| formula | symmetry | case | theory | remark | result |
|---|---|---|---|---|---|
| CaCuSb | P63/mmc | (11-20) surface, 4.4 Å film | HSE03+SOC | - | electron affinity χ 2.90 eV |
| ordered YSc1.5Al0.5N3 | C2 | neutral vacant Al site, supercell of 48 atoms | r²SCAN | doubtful: the moment doesn't fit the electron count, so bands are partly filled on this k-mesh | net magnetic moment of the simulation cell (spin only) 1.262 μB; largest on-site spin moment 0.337 μB |
| Cd3ZnO4 | Cmmm | neutral Cd vacancy (site 2 of 2), 32-atom cell | r2SCAN+D4 | - | net magnetic moment of the simulation cell (spin only) 1.938 μB; largest on-site spin moment 0.188 μB |
| silver indium tin telluride Ag2InSnTe4 | I-42m | Na-for-Ag substitution, 1/8 substitution | HSE | - | density of states N(E) averaged over approximately E_F ± 0.4 eV 0.247 states/eV per atom |